First-principles data

Crystal	Theory	Remark	0 K thermochemical threshold energy [eV]
gas-phase dissociative ionization e⁻ + SnMe2Et → SnMe2 + C2H5⁺ + 2 e⁻	ωB97M-V//ωB97X-D3(BJ)	not checked against measurements	9.47
gas-phase ion-pair formation e⁻ + SiH(NMe2) → Si(NMe2)⁺ + H⁻ + e⁻	B2GP-PLYP-D3(BJ)//ωB97X-D3(BJ)	not checked against measurements	8.96